Sn2Ge2SeS2Te (Pm, No. 6)
functional: PET-MAD-S 1.6 (machine-learned potential)
remark: doubtful: it includes the strain energy of another functional's geometry
energy of mixing from Sn2Ge2Se3Te and Sn2Ge2S3Te in the Pm structure: 0.642 meV/atom